Computed values

compound; symmetry; system; functional; RPBE-calculated sulfur adsorption energy ΔE_S* [eV]
(110)-oriented AgNiLu2 surface; P4/mmm; slab: large; RPBE; -2.67